{"compound": "gas-phase reaction between MoO2I2 and CH3 yielding MoO2I and CH3I by abstraction", "method": "CCSD(T)//ωB97X-D3(BJ)", "remark": "the same calculation in ωB97M-V missed its lab check on transition metals' reaction enthalpies", "ΔH of reaction at 298 K [kJ mol⁻¹]": 48.6}
{"compound": "gas-phase reaction P(NEt2)3 → P(NHEt)(NEt2)2 + C2H4", "method": "r²SCAN-D4//PBE0-D3(BJ)", "remark": "not checked against measurements", "enthalpy change of the reaction at 298 K [kJ mol⁻¹]": 77.4}
{"compound": "gas-phase reaction CH2CHCHCHCCH → CH2CCHCHCCH + H", "method": "rev-vdW-DF2//PBE0-D3(BJ)", "molar reaction enthalpy at 298 K [kJ mol⁻¹]": 384.7}
{"compound": "gas-phase oxidative addition of SiH4 to Pt(CH3)2(CO) to form PtH(SiH3)(CH3)2(CO)", "method": "CCSD(T)//ωB97X-D3(BJ)", "remark": "the same calculation in ωB97M-V missed its lab check on transition metals' reaction enthalpies; the bond is only partly broken in the product", "ΔH of reaction at 298 K [kJ mol⁻¹]": -83.8}
{"compound": "gas-phase reaction CH2NH → CH2N + H", "method": "RPBE//PBE0-D3(BJ)", "molar reaction enthalpy at 298 K [kJ mol⁻¹]": 342.8}
{"compound": "reaction Rh(acac) + SiH2Cl2 → Rh(SiH2Cl)(acac)Cl in the gas phase", "system": "acac: acetylacetonate", "method": "PW6B95-D3(BJ)//ωB97X-D3(BJ)", "remark": "the same calculation in ωB97M-V missed its lab check on transition metals' reaction enthalpies; a ground state's spin is unsure", "ΔH of reaction at 298 K [kJ mol⁻¹]": -156.0}
{"compound": "the gas-phase reaction Al(CH3CH(CH2)CH3)3 → Al(CH3CH(CH2)CH3) + CH3CH(CH3)CH2CH2CH(CH3)CH3", "method": "CCSD(T)//PBE0-D3(BJ)", "remark": "not checked against measurements", "molar reaction enthalpy at 298 K [kJ mol⁻¹]": 131.9}
{"compound": "the gas-phase reaction V(NEt2)4 + NH3 → V(NH2)(NEt2)3 + HNEt2", "method": "PBE0-D3(BJ)", "remark": "not checked against measurements", "enthalpy change of the reaction at 298 K [kJ mol⁻¹]": 12.4, "entropy of reaction at 298 K and 1 bar [J/(mol K)]": 45}
{"compound": "gas-phase reaction AlH(CH3)F → Al(CH3) + HF", "method": "RPBE//PBE0-D3(BJ)", "remark": "not checked against measurements", "molar reaction enthalpy at 298 K [kJ mol⁻¹]": 274.4}
{"compound": "the gas-phase reaction Pt(MeCp)(CH3)3 → Pt(CH3)2 + cyclo[C(CH3)CH(CH3)CHCHCH]", "method": "CCSD(T)//PBE0-D3(BJ)", "remark": "not checked against measurements", "molar reaction enthalpy at 298 K [kJ mol⁻¹]": 148.3}
{"compound": "gas-phase reaction cyclo[CH(CH3)CH2CH2CH2CH2] → cyclo[CH2CH2CH2CH2CH] + CH3", "method": "ωB97M(2)//PBE0-D3(BJ)", "molar reaction enthalpy at 298 K [kJ mol⁻¹]": 366.3}
{"compound": "gas-phase reaction Al(N(CH3)2)2(MeCp) → AlH(N(CH3)2)2 + cyclo[C(CH2)CHCHCHCH]", "method": "PBE0-D3(BJ)", "remark": "not checked against measurements", "molar reaction enthalpy at 298 K [kJ mol⁻¹]": 184.3, "entropy of reaction at 298 K and 1 bar [J/(mol K)]": 174}
{"compound": "gas-phase reaction Si(CH3)3(NHSi(CH3)3) + SiH(OSiH3)3 → SiH(CH3)3 + Si(CH3)3(NHSi(OSiH3)3)", "system": "second reactant: a molecular model of a hydride; surface modeled: silica", "method": "r²SCAN-D4//ωB97X-D3(BJ)", "remark": "not checked against measurements", "ΔH of reaction at 298 K [kJ mol⁻¹]": -25.3}
{"compound": "gas-phase reaction RhCl(PF3)2 → Rh(PF3)2 + Cl", "method": "r²SCAN+rVV10//PBE0-D3(BJ)", "remark": "not checked against measurements", "molar reaction enthalpy at 298 K [kJ mol⁻¹]": 379.0}
{"compound": "gas-phase reaction Al(CH3CH(CH2)CH3)2F → Al(CH3CH(CH2)CH3)(CH3CHCH2)F + CH3", "method": "r²SCAN+rVV10//PBE0-D3(BJ)", "remark": "not checked against measurements", "molar reaction enthalpy at 298 K [kJ mol⁻¹]": 287.7}
{"compound": "gas-phase reaction Rh(dmap)3 + H2 → RhH(dmap)2 + Hdmap", "system": "dmap: 1-dimethylamino-2-propoxo", "method": "ωB97M-V//PBE0-D3(BJ)", "remark": "not checked against measurements", "enthalpy change of the reaction at 298 K [kJ mol⁻¹]": -16.0, "Gibbs energy change on reaction at 298 K and 1 bar [kJ mol⁻¹]": -53, "Gibbs energy change on reaction at 500 K and 1 bar [kJ mol⁻¹]": -76, "Gibbs energy change on reaction at 700 K and 1 bar [kJ mol⁻¹]": -98}
{"compound": "the gas-phase reaction SiHBr3 → SiBr3 + H", "method": "r²SCAN-D4//PBE0-D3(BJ)", "remark": "not checked against measurements", "molar reaction enthalpy at 298 K [kJ mol⁻¹]": 347.3}
{"compound": "gas-phase reaction CH3CHCH2 → CH2CHCH2 + H", "method": "PBE0-D3(BJ)", "molar reaction enthalpy at 298 K [kJ mol⁻¹]": 348.0, "entropy of reaction at 298 K and 1 bar [J/(mol K)]": 108}
{"compound": "the gas-phase reaction cod → cyclo[CH2CH2CHCHCH2CHCHCH] + H", "system": "cod: 1,5-cyclooctadiene", "method": "optB88-vdW//PBE0-D3(BJ)", "remark": "not checked against measurements", "molar reaction enthalpy at 298 K [kJ mol⁻¹]": 341.1}
{"compound": "gas-phase reaction Ba(OMe)2 → BaH(OMe) + HCHO", "method": "PBE0-D3(BJ)", "remark": "not checked against measurements", "enthalpy change of the reaction at 298 K [kJ mol⁻¹]": 259.5, "entropy of reaction at 298 K and 1 bar [J/(mol K)]": 133}
{"compound": "gas-phase reaction cyclo[C(CH3)(SiCl3)CHCHCHCH] → cyclo[C(SiCl3)CHCHCHCH] + CH3", "method": "optB88-vdW//PBE0-D3(BJ)", "remark": "not checked against measurements", "molar reaction enthalpy at 298 K [kJ mol⁻¹]": 286.6}
{"compound": "the gas-phase reaction Al(CH3CH(CH2)CH3)2(hfac) → Al(CH3CH(CH2)CH3)2 + hfac", "system": "hfac: hexafluoroacetylacetonate", "method": "r²SCAN+rVV10//PBE0-D3(BJ)", "remark": "not checked against measurements", "molar reaction enthalpy at 298 K [kJ mol⁻¹]": 575.9}
{"compound": "gas-phase reaction YCl3 + NH3 → YCl2(NH2) + HCl", "method": "ωB97M(2)//PBE0-D3(BJ)", "remark": "not checked against measurements", "enthalpy change of the reaction at 298 K [kJ mol⁻¹]": 109.4}
{"compound": "gas-phase abstraction Ti(N(CH3)2)4 + CH3 → Ti(CH3NCH2)(N(CH3)2)3 + CH4", "method": "PBE0-D3(BJ)//ωB97X-D3(BJ)", "remark": "the same calculation in ωB97M-V missed its lab check on transition metals' reaction enthalpies", "ΔH of reaction at 298 K [kJ mol⁻¹]": -66.8}
{"compound": "gas-phase reaction NbF5 + H2 → NbHF4 + HF", "method": "CCSD(T)//PBE0-D3(BJ)", "remark": "not checked against measurements", "enthalpy change of the reaction at 298 K [kJ mol⁻¹]": 146.1}
{"compound": "gas-phase reaction SiMe(NMe2)3 + H2O → Si(NMe2)3(OH) + CH4", "method": "PBE0-D3(BJ)", "enthalpy change of the reaction at 298 K [kJ mol⁻¹]": -108.9, "entropy of reaction at 298 K and 1 bar [J/(mol K)]": -6}
{"compound": "gas-phase reaction CH3CH2CH2CH3 → CH3CHCHCH3 + H2", "method": "ωB97M(2)//PBE0-D3(BJ)", "remark": "not checked against measurements", "molar reaction enthalpy at 298 K [kJ mol⁻¹]": 121.5}
{"compound": "the gas-phase reaction Ti(C5Me5)(OMe)3 + NH3 → Ti(NH2)(OMe)3 + C5Me5H", "method": "PBE0-D3(BJ)", "remark": "not checked against measurements", "enthalpy change of the reaction at 298 K [kJ mol⁻¹]": 73.8, "entropy of reaction at 298 K and 1 bar [J/(mol K)]": 61}
{"compound": "gas-phase reaction SiH3(OtBu) → SiH3(OH) + Me2C=CH2", "method": "CCSD(T)//PBE0-D3(BJ)", "remark": "not checked against measurements", "enthalpy change of the reaction at 298 K [kJ mol⁻¹]": 58.1}
{"compound": "gas-phase reaction La(tBu)3 → LaH(tBu)2 + Me2C=CH2", "method": "ωB97M(2)//PBE0-D3(BJ)", "remark": "not checked against measurements", "enthalpy change of the reaction at 298 K [kJ mol⁻¹]": 99.4}
{"compound": "gas-phase reaction CF3CHCHC(CF3)O → CF2CCHC(CF3)O + HF", "method": "r²SCAN+rVV10//PBE0-D3(BJ)", "remark": "not checked against measurements", "molar reaction enthalpy at 298 K [kJ mol⁻¹]": 192.9}
{"compound": "gas-phase reaction SnMe3(NEt2) → SnMe3(NHEt) + C2H4", "method": "CCSD(T)//PBE0-D3(BJ)", "remark": "not checked against measurements", "enthalpy change of the reaction at 298 K [kJ mol⁻¹]": 73.9}